Calculated properties

- MnCr2TiO6 [R3]: r2SCAN+U and HSE06 εs 15.0
- La3CrWO6S3 [P63/m]: r2SCAN and HSE06 εs 20.2
- Sr2CaBiN [P4/mmm]: r2SCAN and r2SCAN+rVV10 εs 28.3
- Ba2SiSe5 [Cm]: r2SCAN and r2SCAN+rVV10 εs 13.0
- La3ScS6 [Pnnm]: DFT-r2SCAN εs 20.7
- BaSrCa2S4 [Imma]: r2SCAN and r2SCAN+rVV10 εs 11.4
- Ba2NdBiO6 [C2/m]: DFT-r2SCAN εs 23.4
- Sr4Ta2O9 [P63/m]: DFT-r2SCAN εs 18.4 [observed: Sr4Ta2O9 (phase not stated): static permittivity 38 (ceramic, at microwave frequency)]
- La2OSeF2 [R-3m]: DFT-r2SCAN εs 15.7
- Na4Ga3Si3O12Cl sodalite: DFT-r2SCAN εs 5.2
- Rb2Pd3S4 [Fddd]: DFT-r2SCAN εs 9.5
- neodymium oxysulfide [P-3m1]: DFT-r2SCAN εs 13.5